Computed values

La2CuC in Immm | HSE (remark: doubtful: it includes the strain energy of another functional's geometry) | heat of formation -0.08 eV atom⁻¹
beta-Bi2Ti4O11, biaxial ε∥ = +1%, (001) plane | HSE | lowest q = 0 optical phonon frequency ν_opt (minus sign if imaginary) -69.96 cm⁻¹
HgAl2Te4 in P-42m | LDA | calculated energy band gap 0.90 eV
BaSiP2O8 in C2/m, -3% uniaxial strain along [010], other dimensions held | AK13 | mean electronic dielectric constant ε∞ 2.629 | orientationally averaged refractive index in the long-wavelength limit 1.621
HfTaTi2N4 in Pmm2 | r2SCAN+D3(BJ)+SOC | atomic volume 10.2 Å³/atom
Cs2Ni2CoS4 in Fmmm | r2SCAN+rVV10 | heat of formation -0.93 eV atom⁻¹
LiGaSe2 in P-4m2 | r²SCAN | density 4.230 g/cm³ | average nearest-neighbor distance ⟨dNN⟩ 2.448 Å | lattice parameter along the a axis 3.907 Å | cell parameter along the c axis 6.034 Å | ⟨d⟩ from the Li site to its 4 NNs 2.510 Å [experimental value: LiGaSe2 (Pna21): density 4.24 g/cm³ (single crystal, calculated from X-ray cell)]
KAsS2 in P-3m1 | PET-OMAD-S+D3(BJ) (machine-learned potential) | shear modulus (VRH average) 29.74 GPa | Young's modulus (Voigt–Reuss–Hill average) 74.99 GPa | c11 87.66 GPa | c12 34.37 GPa | c13 31.23 GPa | c33 101.4 GPa
ordered Ge0.5Sn0.5S2 in I-4 | TASK | calculated energy band gap 3.32 eV
Ba2N2H in C2/c | GGA-PBEsol | bulk modulus 34 GPa
MnAl2S2Se2 in P1 | TASK | magnetic moment per atom 0.71 μB per atom
ζ′-Au5Sn, at p = 15 GPa | GGA-PBEsol (remark: without LO-TO splitting) | maximum zone-center phonon frequency (no LO-TO splitting) 177 cm⁻¹
Au5Ag in P4/mmm | SCAN (remark: doubtful: it includes the strain energy of another functional's geometry) | heat of formation -0.03 eV atom⁻¹
Ta2TiGeSi5 in C2 | PET-OMat-S (machine-learned potential) | bulk modulus 162 GPa
CrSe2 in Cmcm | optPBE-vdW | magnetic moment per atom 0.00 μB per atom
ordered Hf0.8Zr0.2 in I4/m | GGA-PBEsol | lowest q = 0 optical phonon frequency ν_opt (minus sign if imaginary) 82.18 cm⁻¹ | phonon-limited basal-plane resistivity at 300 K 39.64 μΩ-cm | c-axis ρe-ph at 300 K 42.79 μΩ-cm | electron-phonon coupling constant λ 1.115 | electronic MFP λe (T = 300 K) 1.978 nm